DFT results

crystal	case	method	remark	result
the reaction cyclo[CH(O)CH2CHCHCHCH2CH2CH]* → cyclo[CH2CH2CHCHCH2CHCHCH]* + O* on Cu(111)	-	RPBE//rev-vdW-DF2	-	ETS − EIS, with the adsorbed reactant as initial state 0.83 eV
bare amorphous InGaZnO4 substrate	surface Ga atom (bonded to 3 O, and to Cl of the adsorbate; 1.2 Å below the adsorbate-free surface's top heavy atom) beside intact adsorbed TaCl5, at a coverage of 0.86/nm²	r2SCAN ΔSCF on r2SCAN+rVV10 geometries	its lab check passed, but had no case like this; one small patch, and a learned potential made the glass; partly dissociated, with a bond stretched by over 18%; its calibration, in a metal, may not carry over; a bond of the surface opens	Ga 2p3/2 BE (vs. E_vac of the adsorbate-free surface, one-point calibration to experiment) 1123.96 eV